Compound & Space group & Case & Theory & Result \\
\hline
Ti4In3 & - & (0001) film, about 12 Å thick ({0001} on the underlying hexagonal axes), with Zn for the outermost In & HISS & calculated band gap 0.00 eV \\
ZrPbSe$_3$ & Pnma & - & DFT-PBEsol & atomic volume 26.3 A^3/atom \\
SnCu$_2$S$_2$Se & Cmc2$_1$ & (110) facet, 17.3 Å film & DFT-HSE06 & EA 4.76 eV \\
FeScC$_2$ & P4/nmm & (100) facet, 9.9 Å film & DFT-r2SCAN & net magnetization 0.49 μB/atom \\